DFT results

rVV10 run on MnFeO3 (R3) finished: density of states N(E) averaged over approximately EF ± 0.2 eV = 0.843 states/eV per atom, spin polarization near EF = -8.97 %, largest local spin magnetic moment μ_spin = 3.373 Bohr magnetons
SG4 run on ZrTa5Pt2 (P-4m2) finished: density of states N(E) averaged over approximately EF ± 0.2 eV = 0.721 states/eV per atom
PBEsol run on Ta4Ga2CN (P-3m1) finished: density of states N(E) averaged over approximately EF ± 0.2 eV = 0.449 states/eV per atom
r²SCAN run on Mo4Pt3Rh (Cmm2) finished: density of states N(E) averaged over approximately EF ± 0.2 eV = 0.518 states/eV per atom
optB88-vdW run on Ta4FeCo (I422) finished: density of states N(E) averaged over approximately EF ± 0.2 eV = 1.027 states/eV per atom
r2SCAN+SOC run on Ti3MoIr2 (Cmmm) finished: density of states N(E) averaged over approximately EF ± 0.2 eV = 0.374 states/eV per atom
optB88-vdW run on TaAl4 (I4/m) finished: density of states N(E) averaged over approximately EF ± 0.2 eV = 0.552 states/eV per atom
r²SCAN run on ordered Hf0.5Ti0.5Si2 (C2/m) finished: density of states N(E) averaged over approximately EF ± 0.2 eV = 0.461 states/eV per atom, ħω_p (directional average) = 6.100 eV, direction-averaged ρλ = 9.829 10⁻¹⁶ Ω m²